DFT results

| Formula | Space group | System | Functional | Result |
|---|---|---|---|---|
| rhombohedral LaLiSTe | R$\bar{3}$m, #166 | -0.75% biaxial strain in the (10-10) plane | GGA-PBEsol | theoretical min. direct gap 2.401 eV |
| VCrO2 | R-3m | on the lattice of VMoO2 | GGA-PBEsol | lowest zone-centre optic mode frequency (negative when imaginary) 149.5 cm⁻¹ |
| BaSrAl4O8 | P-31m | - | MACE-MPA-0 (machine-learned potential) | bulk modulus K 94 GPa |
| Ba4SeS5 | Cm | - | r2SCAN+D3(BJ)-ATM | theoretical min. direct gap 2.278 eV |